Relaxed structures from a DFT study of interstitial F at the metastable form of the coincidence interface of RuAl(110) with O-terminated α-quartz SiO2(0001)

They can include metastable forms and reference structures, such as a clean host or a free molecule. Learned potentials proposed many of the starting structures, and made any amorphous part.

A periodic cell (Al66FO72Ru66Si30), relaxed in r2SCAN with the first 38 atoms held:
235
Lattice="0 8.4365 0 -14.9137 0 0 -0.3775 -0.368 24.6038" pbc="T T T"
Si -12.149 1.539 21.187
Si -7.109 1.477 21.15
Si -4.589 5.694 21.161
Si -9.642 5.775 21.164
Si -2.191 1.655 21.312
Si -14.53 5.957 21.252
O -5.841 2.028 22.003
O -3.254 6.054 22.018
O -13.243 0.809 22.143
O -10.845 1.827 22.109
O -10.687 4.999 22.146
O -5.65 5.104 22.238
O -13.221 6.101 22.187
O -8.434 6.204 22.179
O -8.008 0.705 22.294
O -0.905 1.721 22.322
O -3.345 1.263 22.426
O -0.666 5.483 22.448
Al -5.066 1.272 23.49
Al -14.29 1.354 23.508
Al -2.251 5.518 23.451
Ru -9.938 3.483 23.61
Ru -6.444 3.463 23.625
Al -11.145 5.762 23.739
Ru -9.379 7.643 23.668
Ru -12.75 7.711 23.694
Ru -3.587 7.673 23.72
Al -10.987 1.09 23.755
Al -8.199 1.656 23.828
Ru -0.695 3.489 23.822
Al -8.128 5.328 23.751
Al -14.022 5.457 23.793
Ru -6.732 7.784 23.785
Al -2.129 1.328 23.922
Ru -3.637 3.45 23.909
Al -5.231 5.747 23.873
Ru -0.716 7.587 23.914
Ru -12.616 3.34 23.998
Ru -6.248 1.715 1.11
Ru -12.256 1.817 1.058
Ru -3.244 5.909 1.118
Ru -9.252 5.959 1.14
Ru -9.269 1.728 1.186
Ru -0.251 1.703 1.21
Ru -3.341 1.757 1.192
Al -7.773 3.844 1.167
Ru -12.228 5.927 1.181
Ru -6.304 5.965 1.182
Ru -0.353 6.007 1.15
Al -10.752 8.052 1.159
Al -4.76 8.054 1.205
Al -1.749 3.816 1.299
Al -13.826 3.894 1.33
Al -10.648 3.876 1.315
Al -4.85 3.864 1.255
Al -13.665 8.062 1.265
Al -7.788 8.066 1.26
Al -1.863 8.105 1.283
Al -13.708 1.728 3.331
Al -10.788 1.742 3.301
Al -7.752 1.714 3.291
Al -4.823 1.74 3.31
Al -1.806 1.724 3.31
Ru -12.253 3.847 3.343
Ru -9.242 3.825 3.34
Ru -3.297 3.83 3.323
Ru -6.312 3.85 3.302
Al -10.745 5.943 3.294
Al -4.758 5.941 3.266
Al -13.757 5.956 3.311
Al -7.806 5.969 3.297
Al -1.819 5.952 3.318
Ru -12.234 8.054 3.309
Ru -9.293 8.073 3.302
Ru -6.271 8.051 3.313
Ru -3.312 8.063 3.319
Ru -0.312 8.059 3.332
Ru -0.324 3.835 3.382
Ru -9.286 1.744 5.428
Ru -6.287 1.739 5.433
Ru -3.313 1.724 5.419
Ru -0.317 1.725 5.434
Al -10.807 3.831 5.438
Al -7.778 3.838 5.428
Al -4.782 3.836 5.383
Ru -12.264 5.946 5.418
Ru -9.295 5.93 5.416
Ru -6.271 5.943 5.375
Ru -3.301 5.945 5.429
Ru -0.348 5.939 5.436
Al -13.754 8.047 5.444
Al -10.78 8.056 5.419
Al -7.808 8.058 5.39
Al -4.77 8.058 5.41
Al -1.822 8.056 5.432
Ru -12.266 1.718 5.453
Al -13.729 3.834 5.479
Al -1.83 3.829 5.467
Al -7.759 5.962 7.408
Al -7.783 1.71 7.509
Al -1.834 1.731 7.485
Ru -6.281 3.808 7.519
Ru -3.355 3.834 7.534
Al -13.792 5.94 7.488
Al -10.796 5.932 7.514
Al -4.804 5.955 7.495
Ru -9.334 8.044 7.516
Ru -6.26 8.068 7.451
Al -13.775 1.717 7.58
Al -10.805 1.727 7.55
Al -4.768 1.713 7.579
Ru -12.262 3.837 7.638
Ru -9.269 3.825 7.561
Ru -0.325 3.825 7.567
Al -1.842 5.933 7.618
Ru -12.279 8.037 7.565
Ru -3.297 8.04 7.551
Ru -0.369 8.039 7.558
Al -7.774 8.092 9.347
Al -1.852 3.937 9.508
Al -13.8 8.071 9.546
Al -4.867 3.759 9.609
Ru -7.769 3.968 9.565
Ru -6.327 5.97 9.631
Al -4.788 8.11 9.572
Ru -9.317 1.688 9.677
Al -13.832 3.738 9.715
Al -10.618 3.818 9.687
Ru -12.394 5.896 9.726
Ru -3.489 5.924 9.742
Ru -9.224 6 9.65
Al -1.854 7.93 9.68
Al -10.918 8.046 9.678
Ru -12.293 1.718 9.829
Ru -6.312 1.698 9.759
Ru -3.183 1.737 9.76
Ru -0.48 1.7 9.804
Ru -0.266 5.911 9.85
Ru -10.724 5.905 11.491
Ru -6.827 8.087 11.549
Al -7.71 2.543 11.599
Ru -9.141 8.029 11.556
Ru -12.041 3.739 11.697
Al -13.873 1.239 11.843
Al -4.688 1.627 11.761
Ru -10.699 1.813 11.812
Al -1.94 5.68 11.768
Al -1.216 2.731 11.871
Al -6.035 5.444 12.046
Al -13.444 6.382 12.127
F -4.245 5.547 12.154
O -7.031 4.098 12.743
O -4.958 0.173 12.761
O -2.118 4.056 12.752
O -14.347 8.07 12.783
O -8.842 2.528 12.995
O -4.407 2.789 13.029
O -13.469 4.761 13.003
O -10.202 0.332 13.124
O -14.715 2.452 13.098
O -1.72 6.734 13.114
O -11.935 6.783 13.088
O -6.51 6.669 13.267
Si -3.356 3.657 13.831
Si -0.705 7.719 13.826
Si -8.136 3.671 13.897
Si -13.919 3.587 14.023
Si -11.131 7.803 14.04
Si -5.725 7.898 13.997
O -1.543 0.551 14.39
O -9.203 4.761 14.426
O -4.091 4.865 14.593
O -6.783 0.495 14.66
O -12.2 0.288 14.824
O -12.73 2.852 14.862
O -2.587 2.841 14.989
O -14.875 4.347 15.078
O -14.902 7.02 15.098
O -10.148 7.083 15.107
O -7.351 3.064 15.17
O -4.762 7.34 15.162
Si -1.968 1.515 15.625
Si -9.479 5.743 15.697
Si -12.166 1.605 15.751
Si -6.95 1.629 15.798
Si -4.344 5.909 15.785
Si -14.531 5.694 15.916
O -10.654 1.856 16.27
O -12.962 5.771 16.275
O -0.635 1.896 16.441
O -8.055 6.001 16.407
O -5.541 1.817 16.557
O -2.959 6.136 16.572
O -3.04 0.905 16.675
O -8.127 1.172 16.799
O -10.499 5.132 16.808
O -5.509 5.353 16.766
O -13.093 1.309 17.039
O -0.459 5.601 17.278
Si -9.588 1.437 17.428
Si -4.39 1.222 17.513
Si -11.933 5.473 17.487
Si -6.95 5.52 17.489
Si -14.575 1.477 17.646
Si -1.991 5.658 17.758
O -4.874 -0.158 18.187
O -10 0.069 18.181
O -7.373 4.127 18.204
O -15.114 0.103 18.303
O -12.468 4.205 18.337
O -2.428 4.198 18.262
O -9.528 2.647 18.493
O -11.885 6.749 18.478
O -6.88 6.66 18.627
O -4.146 2.299 18.698
O -14.551 2.63 18.775
O -2.054 6.727 18.965
Si -8.473 3.584 19.274
Si -5.902 7.737 19.311
Si -10.994 7.844 19.27
Si -3.396 3.548 19.368
Si -13.512 3.669 19.448
Si -1.089 7.903 19.488
O -6.771 0.508 19.912
O -11.902 0.58 19.904
O -4.417 4.655 19.929
O -9.239 4.841 19.916
O -14.389 4.869 20.083
O -2.052 0.568 20.153
O -7.823 2.759 20.486
O -10.219 7.13 20.488
O -5.09 7.085 20.526
O -12.719 2.95 20.644
O -2.501 3.072 20.636
O -15.012 7.35 20.629

A periodic cell (Al66FO72Ru66Si30), relaxed in r2SCAN with the first 38 atoms held:
235
Lattice="0 8.4365 0 -14.9137 0 0 -0.3775 -0.368 24.6038" pbc="T T T"
Si -12.149 1.539 21.187
Si -7.109 1.477 21.15
Si -4.589 5.694 21.161
Si -9.642 5.775 21.164
Si -2.191 1.655 21.312
Si -14.53 5.957 21.252
O -5.841 2.028 22.003
O -3.254 6.054 22.018
O -13.243 0.809 22.143
O -10.845 1.827 22.109
O -10.687 4.999 22.146
O -5.65 5.104 22.238
O -13.221 6.101 22.187
O -8.434 6.204 22.179
O -8.008 0.705 22.294
O -0.905 1.721 22.322
O -3.345 1.263 22.426
O -0.666 5.483 22.448
Al -5.066 1.272 23.49
Al -14.29 1.354 23.508
Al -2.251 5.518 23.451
Ru -9.938 3.483 23.61
Ru -6.444 3.463 23.625
Al -11.145 5.762 23.739
Ru -9.379 7.643 23.668
Ru -12.75 7.711 23.694
Ru -3.587 7.673 23.72
Al -10.987 1.09 23.755
Al -8.199 1.656 23.828
Ru -0.695 3.489 23.822
Al -8.128 5.328 23.751
Al -14.022 5.457 23.793
Ru -6.732 7.784 23.785
Al -2.129 1.328 23.922
Ru -3.637 3.45 23.909
Al -5.231 5.747 23.873
Ru -0.716 7.587 23.914
Ru -12.616 3.34 23.998
Ru -6.247 1.717 1.11
Ru -12.254 1.819 1.057
Ru -3.245 5.911 1.119
Ru -9.249 5.961 1.141
Ru -0.352 6.009 1.149
Ru -9.267 1.731 1.186
Ru -0.25 1.706 1.208
Ru -3.34 1.76 1.192
Al -7.771 3.846 1.167
Ru -12.225 5.929 1.181
Ru -6.303 5.967 1.183
Al -10.749 8.053 1.157
Al -4.76 8.057 1.203
Al -1.748 3.819 1.299
Al -13.825 3.896 1.329
Al -10.644 3.878 1.315
Al -4.849 3.867 1.256
Al -13.663 8.064 1.263
Al -7.786 8.069 1.26
Al -1.862 8.107 1.282
Al -13.706 1.733 3.327
Al -10.782 1.746 3.299
Al -7.748 1.719 3.291
Al -4.823 1.746 3.308
Al -1.803 1.729 3.307
Ru -9.236 3.83 3.342
Ru -3.297 3.834 3.325
Ru -12.248 3.851 3.341
Ru -6.308 3.856 3.305
Al -10.739 5.947 3.295
Al -4.759 5.947 3.268
Al -13.752 5.961 3.307
Al -7.801 5.973 3.301
Al -1.816 5.958 3.315
Ru -12.228 8.059 3.305
Ru -9.288 8.076 3.301
Ru -6.269 8.057 3.312
Ru -3.31 8.07 3.316
Ru -0.309 8.064 3.327
Ru -0.322 3.841 3.38
Ru -12.259 1.724 5.442
Ru -9.278 1.749 5.427
Ru -6.278 1.748 5.436
Ru -3.314 1.736 5.418
Ru -0.316 1.734 5.43
Al -10.799 3.837 5.438
Al -7.768 3.846 5.438
Al -4.783 3.849 5.394
Ru -9.288 5.934 5.422
Ru -0.34 5.946 5.43
Ru -12.258 5.951 5.416
Ru -6.268 5.951 5.383
Ru -3.297 5.955 5.418
Al -13.747 8.054 5.434
Al -10.773 8.06 5.415
Al -7.802 8.064 5.39
Al -4.768 8.064 5.404
Al -1.816 8.066 5.421
Al -13.723 3.841 5.472
Al -1.829 3.838 5.468
Al -7.753 5.968 7.428
Ru -6.251 8.082 7.449
Al -10.804 1.733 7.538
Al -7.773 1.723 7.513
Al -1.831 1.745 7.492
Ru -6.279 3.828 7.543
Ru -3.35 3.855 7.535
Al -13.784 5.948 7.492
Al -10.788 5.937 7.52
Al -4.792 5.967 7.506
Ru -9.33 8.048 7.513
Ru -3.287 8.055 7.528
Ru -0.355 8.055 7.54
Al -13.766 1.725 7.561
Al -4.766 1.734 7.589
Ru -12.258 3.847 7.627
Ru -9.262 3.828 7.564
Ru -0.314 3.833 7.557
Al -1.82 5.944 7.6
Ru -12.274 8.042 7.555
Al -7.772 8.089 9.341
Al -1.827 3.94 9.508
Al -13.792 8.071 9.544
Al -4.878 3.814 9.649
Ru -7.794 3.936 9.605
Ru -6.316 5.995 9.615
Al -1.826 7.972 9.647
Al -4.775 8.11 9.56
Ru -9.329 1.676 9.665
Al -13.823 3.762 9.706
Al -10.622 3.813 9.679
Ru -12.377 5.901 9.731
Ru -3.424 5.946 9.674
Ru -9.226 5.994 9.672
Al -10.922 8.04 9.676
Ru -12.29 1.725 9.787
Ru -6.317 1.708 9.768
Ru -0.442 1.712 9.796
Ru -3.194 1.759 9.76
Ru -0.274 5.933 9.852
Ru -10.72 5.864 11.523
Ru -6.842 8.157 11.546
Al -7.826 2.457 11.629
Ru -9.155 8.019 11.555
Ru -12.055 3.727 11.686
Al -4.698 1.643 11.761
Ru -10.767 1.747 11.806
Al -13.797 1.279 11.86
Al -1.2 2.702 11.865
Al -6.662 5.499 11.94
Al -1.899 5.7 11.851
F -3.639 5.963 11.892
Al -13.438 6.388 12.125
O -2.095 4.018 12.74
O -4.968 0.194 12.771
O -7.242 4.077 12.791
O -14.257 8.127 12.806
O -8.958 2.436 13.045
O -4.444 2.846 12.99
O -13.472 4.747 12.969
O -10.241 0.271 13.112
O -14.712 2.456 13.11
O -11.94 6.729 13.128
O -1.449 6.639 13.219
O -6.536 6.666 13.263
Si -3.356 3.663 13.795
Si -0.57 7.756 13.891
Si -13.922 3.603 14.023
Si -8.291 3.584 13.959
Si -5.74 7.89 13.985
Si -11.146 7.767 14.069
O -1.507 0.55 14.396
O -9.343 4.677 14.502
O -4.051 4.936 14.483
O -6.807 0.469 14.667
O -12.19 0.284 14.845
O -12.74 2.859 14.87
O -2.635 2.827 14.973
O -14.859 4.414 15.061
O -10.155 7.062 15.139
O -7.431 3.012 15.196
O -14.764 7.13 15.201
O -4.776 7.343 15.154
Si -1.974 1.52 15.615
Si -9.499 5.722 15.742
Si -4.332 5.904 15.737
Si -12.17 1.612 15.756
Si -6.976 1.589 15.814
Si -14.489 5.73 15.94
O -10.657 1.866 16.282
O -12.92 5.73 16.306
O -0.655 1.932 16.444
O -8.031 5.964 16.363
O -2.952 6.112 16.541
O -5.56 1.804 16.553
O -3.047 0.9 16.659
O -5.492 5.312 16.711
O -8.137 1.117 16.826
O -10.465 5.157 16.919
O -13.108 1.322 17.038
O -0.448 5.615 17.281
Si -9.597 1.421 17.44
Si -4.392 1.226 17.503
Si -11.925 5.46 17.547
Si -6.924 5.5 17.454
Si -14.592 1.489 17.641
Si -1.988 5.663 17.742
O -4.861 -0.147 18.198
O -10.035 0.052 18.175
O -7.365 4.125 18.196
O -15.131 0.113 18.292
O -2.415 4.205 18.262
O -12.456 4.182 18.376
O -9.516 2.633 18.501
O -11.93 6.74 18.534
O -6.851 6.657 18.578
O -4.142 2.315 18.675
O -14.562 2.627 18.785
O -2.069 6.739 18.942
Si -8.464 3.586 19.27
Si -5.902 7.735 19.302
Si -11.011 7.84 19.285
Si -3.39 3.554 19.361
Si -13.525 3.659 19.468
Si -1.097 7.903 19.478
O -6.782 0.497 19.913
O -11.907 0.591 19.903
O -4.411 4.657 19.928
O -9.232 4.842 19.916
O -14.4 4.865 20.088
O -2.057 0.564 20.157
O -7.811 2.764 20.484
O -10.218 7.134 20.496
O -5.102 7.079 20.524
O -2.502 3.069 20.63
O -15.016 7.343 20.614
O -12.738 2.949 20.672

A slab (Al66FO72Ru66Si30, net moment 7.3 μB), relaxed in r2SCAN with the first 38 atoms held:
235
Lattice="0 8.4365 0 -14.9137 0 0 0 0 36.83" pbc="T T F"
Si -7.109 1.477 15.143
Si -12.149 1.539 15.18
Si -4.589 5.694 15.153
Si -9.642 5.775 15.157
Si -14.53 5.957 15.245
Si -2.191 1.655 15.305
O -5.841 2.028 15.995
O -3.254 6.054 16.011
O -13.243 0.809 16.136
O -10.845 1.827 16.102
O -10.687 4.999 16.139
O -5.65 5.104 16.231
O -13.221 6.101 16.18
O -8.434 6.204 16.172
O -8.008 0.705 16.287
O -0.905 1.721 16.315
O -3.345 1.263 16.419
O -0.666 5.483 16.441
Al -2.251 5.518 17.443
Al -5.066 1.272 17.483
Al -14.29 1.354 17.501
Ru -9.938 3.483 17.603
Ru -6.444 3.463 17.618
Al -10.987 1.09 17.748
Al -8.128 5.328 17.744
Al -11.145 5.762 17.732
Ru -9.379 7.643 17.661
Ru -12.75 7.711 17.687
Ru -3.587 7.673 17.713
Al -8.199 1.656 17.82
Ru -0.695 3.489 17.815
Al -14.022 5.457 17.786
Ru -6.732 7.784 17.778
Al -2.129 1.328 17.915
Ru -3.637 3.45 17.902
Al -5.231 5.747 17.865
Ru -0.716 7.587 17.907
Ru -12.616 3.34 17.99
O -3.82 2.893 6.539
O -10.696 7.764 6.499
O -8.73 2.83 6.588
O -1.263 7.033 6.573
O -6.331 7.068 6.593
O -13.501 3.031 6.668
O -4.758 2.114 7.598
O -12.022 5.124 7.564
O -2.284 6.344 7.617
O -9.629 2.011 7.651
O -7.226 6.28 7.684
O -12.546 6.459 7.765
Si -13.15 3.915 7.931
Si -11.302 7.564 7.981
Si -8.737 3.277 8.14
Si -3.821 3.351 8.089
Si -6.303 7.539 8.138
Si -1.307 7.55 8.104
O -1.892 0.55 8.482
O -12.093 0.378 8.633
O -4.468 4.714 8.588
O -6.962 0.454 8.653
O -9.455 4.586 8.672
O -14.401 4.666 8.666
O -12.459 2.997 9.101
O -7.486 2.983 9.124
O -2.607 3.002 9.09
O -10.189 7.081 9.074
O -5.052 7.222 9.112
O -0.148 7.216 9.167
Si -12.058 1.571 9.707
Si -2.03 1.616 9.683
Si -4.547 5.823 9.748
Si -6.998 1.594 9.787
Si -14.495 5.816 9.77
Si -9.589 5.758 9.759
O -10.561 1.695 10.329
O -0.615 1.911 10.383
O -8.135 6.031 10.436
O -5.544 1.827 10.462
O -13.072 6.064 10.488
O -3.118 6.085 10.458
O -3.047 1.03 10.808
O -8.039 1.14 10.941
O -13.063 1.203 10.948
O -5.605 5.308 10.86
O -0.61 5.372 10.948
O -10.582 5.279 10.954
Si -9.54 1.323 11.506
Si -4.471 1.254 11.524
Si -7.061 5.506 11.523
Si -14.529 1.446 11.557
Si -12.03 5.561 11.597
Si -2.061 5.599 11.58
O -4.973 8.287 12.148
O -7.489 4.095 12.196
O -2.527 4.18 12.199
O -9.95 8.374 12.235
O -0.194 0.1 12.254
O -12.526 4.218 12.344
O -9.568 2.526 12.597
O -4.3 2.311 12.748
O -14.515 2.569 12.734
O -6.953 6.621 12.694
O -11.962 6.723 12.72
O -2.001 6.704 12.779
Si -8.537 3.542 13.298
Si -3.448 3.535 13.341
Si -5.948 7.715 13.303
Si -10.984 7.829 13.34
Si -13.545 3.64 13.443
Si -1.098 7.883 13.409
O -6.798 0.495 13.922
O -11.863 0.619 13.9
O -4.43 4.652 13.942
O -9.295 4.821 13.919
O -14.431 4.823 14.111
O -2.048 0.527 14.165
O -7.825 2.781 14.526
O -5.09 7.087 14.512
O -2.516 3.05 14.593
O -10.2 7.173 14.587
O -0.129 7.316 14.581
O -12.748 2.947 14.666
Ru -6.614 1.345 19.707
Ru -12.627 1.453 19.655
Ru -3.619 5.543 19.72
Ru -9.618 5.59 19.742
Ru -0.724 5.644 19.745
Ru -0.626 1.333 19.802
Ru -9.632 1.36 19.782
Ru -3.717 1.391 19.79
Al -8.134 3.475 19.765
Ru -12.593 5.539 19.767
Ru -6.676 5.599 19.783
Al -11.112 7.683 19.756
Al -5.13 7.684 19.808
Al -14.211 3.522 19.936
Al -10.998 3.5 19.915
Al -5.221 3.5 19.856
Al -2.128 3.451 19.895
Al -14.029 7.693 19.861
Al -8.159 7.697 19.864
Al -2.24 7.738 19.888
Al -8.113 1.349 21.882
Al -14.077 1.366 21.921
Al -11.129 1.379 21.887
Al -5.18 1.376 21.917
Al -2.179 1.357 21.899
Ru -12.603 3.482 21.932
Ru -9.586 3.465 21.94
Ru -6.669 3.483 21.914
Ru -3.668 3.469 21.931
Al -14.116 5.589 21.898
Al -11.089 5.576 21.897
Al -8.16 5.603 21.903
Al -5.137 5.576 21.872
Al -2.179 5.593 21.912
Ru -12.582 7.689 21.902
Ru -9.644 7.704 21.92
Ru -6.634 7.688 21.926
Ru -3.686 7.694 21.933
Ru -0.67 7.695 21.927
Ru -0.699 3.473 21.972
Ru -12.596 1.362 24.009
Ru -9.622 1.37 24.022
Ru -6.649 1.369 24.027
Ru -3.664 1.361 24.023
Ru -0.691 1.365 24.019
Al -14.106 3.473 24.034
Al -11.097 3.475 24.038
Al -5.157 3.468 24.029
Ru -12.605 5.584 23.996
Ru -9.622 5.578 24.035
Ru -6.64 5.578 23.999
Ru -3.666 5.588 24.009
Ru -0.69 5.583 24.023
Al -14.097 7.692 24.029
Al -8.142 7.692 24.036
Al -5.164 7.697 24.047
Al -2.17 7.691 24.037
Al -8.126 3.475 24.064
Al -2.192 3.473 24.066
Al -11.109 7.69 24.051
Al -14.107 1.359 26.097
Al -11.131 1.373 26.102
Al -8.112 1.351 26.112
Al -5.153 1.363 26.139
Al -2.182 1.366 26.144
Ru -12.619 3.473 26.105
Al -14.103 5.589 26.099
Al -11.146 5.574 26.09
Al -8.09 5.594 26.103
Al -5.154 5.582 26.075
Ru -12.622 7.694 26.145
Ru -3.663 7.698 26.135
Ru -0.683 7.687 26.145
Ru -9.545 3.479 26.247
Ru -6.646 3.464 26.167
Ru -3.686 3.465 26.151
Ru -0.689 3.477 26.156
Al -2.203 5.579 26.151
Ru -9.63 7.686 26.197
Ru -6.637 7.697 26.167
Al -11.175 3.469 28.129
Ru -9.676 1.324 28.205
Al -14.094 3.475 28.178
Al -2.183 3.488 28.175
Ru -9.696 5.636 28.187
Ru -6.611 5.569 28.234
Al -14.088 7.691 28.228
Al -8.077 7.679 28.246
Al -5.116 7.696 28.233
Al -2.206 7.676 28.176
Ru -0.65 1.342 28.286
Ru -12.619 1.369 28.297
Ru -6.655 1.357 28.339
Al -5.186 3.454 28.257
Ru -12.609 5.584 28.293
Ru -3.761 5.568 28.279
Ru -0.66 5.604 28.296
Al -11.238 7.705 28.271
Ru -3.676 1.374 28.367
Ru -8.044 3.51 28.506
Al -2.11 1.371 30.142
Al -2.23 5.58 30.103
Ru -9.859 3.483 30.186
Al -8.224 5.535 30.238
Ru -9.647 7.688 30.234
Ru -11.078 1.262 30.33
Al -5.174 1.308 30.265
Al -8.249 1.433 30.274
Al -14.117 1.673 30.286
Ru -12.499 3.482 30.303
Al -14.12 5.28 30.27
Ru -11.071 5.693 30.322
F -5.24 1.314 31.924

A slab (Al66O72Ru66Si30, net moment 7.6 μB), relaxed in r2SCAN with the first 38 atoms held:
234
Lattice="0 8.4365 0 -14.9137 0 0 0 0 36.83" pbc="T T F"
Si -7.109 1.477 15.143
Si -12.149 1.539 15.18
Si -4.589 5.694 15.153
Si -9.642 5.775 15.157
Si -14.53 5.957 15.245
Si -2.191 1.655 15.305
O -5.841 2.028 15.995
O -3.254 6.054 16.011
O -13.243 0.809 16.136
O -10.845 1.827 16.102
O -10.687 4.999 16.139
O -5.65 5.104 16.231
O -13.221 6.101 16.18
O -8.434 6.204 16.172
O -8.008 0.705 16.287
O -0.905 1.721 16.315
O -3.345 1.263 16.419
O -0.666 5.483 16.441
Al -2.251 5.518 17.443
Al -5.066 1.272 17.483
Al -14.29 1.354 17.501
Ru -9.938 3.483 17.603
Ru -6.444 3.463 17.618
Al -10.987 1.09 17.748
Al -8.128 5.328 17.744
Al -11.145 5.762 17.732
Ru -9.379 7.643 17.661
Ru -12.75 7.711 17.687
Ru -3.587 7.673 17.713
Al -8.199 1.656 17.82
Ru -0.695 3.489 17.815
Al -14.022 5.457 17.786
Ru -6.732 7.784 17.778
Al -2.129 1.328 17.915
Ru -3.637 3.45 17.902
Al -5.231 5.747 17.865
Ru -0.716 7.587 17.907
Ru -12.616 3.34 17.99
O -3.82 2.892 6.538
O -10.696 7.763 6.498
O -8.729 2.831 6.586
O -1.264 7.03 6.572
O -6.33 7.068 6.592
O -13.498 3.029 6.667
O -9.627 2.01 7.649
O -4.757 2.112 7.598
O -12.021 5.123 7.563
O -2.283 6.34 7.617
O -7.225 6.279 7.682
O -12.546 6.457 7.764
Si -13.148 3.912 7.931
Si -11.301 7.562 7.981
Si -8.735 3.276 8.139
Si -3.82 3.349 8.088
Si -6.301 7.538 8.137
Si -1.307 7.546 8.104
O -1.894 0.545 8.483
O -12.093 0.376 8.633
O -4.467 4.712 8.589
O -6.962 0.451 8.655
O -9.454 4.584 8.673
O -14.4 4.663 8.665
O -12.456 2.995 9.101
O -7.484 2.982 9.122
O -2.605 2.999 9.089
O -10.188 7.08 9.073
O -5.05 7.22 9.11
O -0.146 7.213 9.166
Si -12.056 1.569 9.707
Si -2.029 1.613 9.683
Si -4.546 5.822 9.748
Si -6.996 1.593 9.786
Si -14.494 5.813 9.768
Si -9.588 5.757 9.759
O -10.558 1.692 10.327
O -0.612 1.907 10.38
O -8.133 6.031 10.434
O -5.542 1.826 10.46
O -13.071 6.06 10.487
O -3.116 6.084 10.457
O -3.045 1.03 10.81
O -8.036 1.142 10.943
O -13.06 1.202 10.948
O -5.604 5.308 10.86
O -0.609 5.37 10.947
O -10.58 5.279 10.955
Si -9.538 1.324 11.506
Si -4.47 1.254 11.524
Si -7.06 5.506 11.522
Si -14.527 1.446 11.556
Si -12.029 5.562 11.596
Si -2.059 5.598 11.579
O -4.972 8.287 12.148
O -7.488 4.096 12.197
O -2.527 4.18 12.2
O -9.946 8.376 12.237
O -0.191 0.101 12.256
O -12.521 4.22 12.348
O -9.568 2.528 12.595
O -4.301 2.311 12.748
O -14.514 2.572 12.73
O -6.953 6.622 12.693
O -11.962 6.727 12.716
O -1.999 6.704 12.777
Si -8.537 3.542 13.297
Si -3.448 3.536 13.341
Si -5.947 7.715 13.303
Si -10.983 7.831 13.34
Si -13.544 3.641 13.443
Si -1.097 7.883 13.409
O -6.798 0.495 13.923
O -11.862 0.62 13.9
O -4.43 4.652 13.942
O -9.295 4.822 13.919
O -14.431 4.824 14.11
O -2.048 0.527 14.164
O -7.826 2.78 14.526
O -5.09 7.087 14.512
O -2.517 3.05 14.593
O -10.201 7.172 14.587
O -0.129 7.316 14.582
O -12.75 2.947 14.667
Ru -6.614 1.345 19.707
Ru -12.626 1.454 19.655
Ru -3.619 5.542 19.719
Ru -9.618 5.59 19.743
Ru -0.724 5.644 19.745
Ru -0.625 1.333 19.802
Ru -9.633 1.36 19.782
Ru -3.717 1.392 19.789
Al -8.135 3.475 19.766
Ru -12.593 5.539 19.767
Ru -6.676 5.599 19.783
Al -11.113 7.683 19.755
Al -5.129 7.684 19.808
Al -14.211 3.522 19.936
Al -10.998 3.501 19.915
Al -5.221 3.5 19.856
Al -2.126 3.45 19.896
Al -14.029 7.694 19.861
Al -8.16 7.698 19.864
Al -2.24 7.738 19.888
Al -8.115 1.349 21.881
Al -14.074 1.366 21.921
Al -11.131 1.379 21.889
Al -5.18 1.376 21.916
Al -2.176 1.357 21.899
Ru -12.603 3.482 21.933
Ru -9.587 3.465 21.941
Ru -6.669 3.483 21.914
Ru -3.668 3.469 21.931
Al -14.114 5.59 21.9
Al -11.091 5.576 21.898
Al -8.162 5.603 21.904
Al -5.136 5.576 21.872
Al -2.179 5.593 21.914
Ru -12.581 7.689 21.902
Ru -9.647 7.704 21.92
Ru -6.635 7.688 21.925
Ru -3.685 7.694 21.932
Ru -0.669 7.695 21.927
Ru -0.698 3.473 21.973
Ru -12.598 1.362 24.017
Ru -9.627 1.372 24.023
Ru -6.652 1.369 24.023
Ru -3.662 1.361 24.021
Ru -0.685 1.365 24.018
Al -14.103 3.474 24.036
Al -11.101 3.476 24.042
Al -5.156 3.468 24.029
Ru -12.605 5.584 23.999
Ru -9.625 5.578 24.037
Ru -6.641 5.577 23.998
Ru -3.666 5.587 24.011
Ru -0.688 5.583 24.025
Al -14.094 7.692 24.03
Al -8.146 7.691 24.031
Al -5.163 7.696 24.044
Al -2.167 7.691 24.034
Al -8.129 3.476 24.062
Al -2.19 3.474 24.065
Al -11.112 7.691 24.053
Al -8.119 1.349 26.106
Al -14.114 1.359 26.113
Al -11.13 1.372 26.114
Al -5.156 1.362 26.121
Al -2.169 1.365 26.133
Ru -12.619 3.471 26.113
Ru -3.682 3.467 26.149
Al -14.099 5.588 26.101
Al -11.148 5.575 26.095
Al -8.093 5.591 26.104
Al -5.155 5.58 26.078
Ru -3.659 7.695 26.129
Ru -0.681 7.686 26.144
Ru -9.548 3.478 26.248
Ru -6.651 3.463 26.161
Ru -0.687 3.477 26.156
Al -2.201 5.578 26.153
Ru -12.624 7.697 26.153
Ru -9.632 7.687 26.195
Ru -6.641 7.694 26.155
Al -11.172 3.468 28.136
Ru -9.662 1.326 28.224
Al -14.098 3.47 28.185
Al -5.188 3.468 28.231
Al -2.173 3.495 28.176
Ru -9.698 5.639 28.191
Ru -6.618 5.571 28.237
Al -14.093 7.698 28.236
Al -8.083 7.677 28.238
Al -5.122 7.685 28.198
Al -2.197 7.667 28.174
Ru -0.675 1.342 28.322
Ru -12.622 1.37 28.312
Ru -6.657 1.362 28.302
Ru -3.668 1.373 28.311
Ru -12.61 5.584 28.302
Ru -3.754 5.569 28.287
Ru -0.653 5.603 28.295
Al -11.237 7.708 28.275
Ru -8.048 3.517 28.505
Al -2.216 5.579 30.111
Al -5.166 1.296 30.177
Al -2.163 1.365 30.181
Ru -9.852 3.488 30.193
Al -8.226 5.541 30.243
Ru -9.641 7.695 30.239
Ru -11.072 1.265 30.34
Al -8.225 1.447 30.306
Al -14.129 1.69 30.302
Ru -12.494 3.482 30.312
Al -14.119 5.273 30.278
Ru -11.067 5.696 30.329
